First-principles data

## Sn3Ge7 (R3m)
r2SCAN+rVV10 results
DOS within ~0.2 eV of EF: 0.087 states/eV per atom

## TiIr (Cmmm)
DFT-PBEsol results
DOS within ~0.2 eV of EF: 0.770 states/eV per atom
Fermi velocity averaged over the Fermi surface: 3.732 10⁵ m/s
Hill-averaged shear modulus GH: 80.41 GPa
isotropic Young's modulus in the Voigt–Reuss–Hill (VRH) scheme: 217.5 GPa
Poisson's ratio (Voigt–Reuss–Hill average): 0.353
polycrystalline longitudinal sound velocity: 5.083 km s⁻¹

## Sc6TaSbO2 (Fm-3m)
SevenNet-0 (machine-learned potential) results
polycrystalline longitudinal sound velocity: 6.021 km s⁻¹
S-wave velocity of the polycrystalline material: 2.874 km s⁻¹
θD from the mean sound velocity: 367.3 K

## AlPS4 (aluminium thiophosphate) (I-4)
PET-OMAD-S (machine-learned potential) results
Hill-averaged shear modulus GH: 15.68 GPa
isotropic Young's modulus in the Voigt–Reuss–Hill (VRH) scheme: 38.69 GPa
C11: 44.23 GPa
C12: 2.61 GPa
C13: 23.06 GPa
C33: 38.91 GPa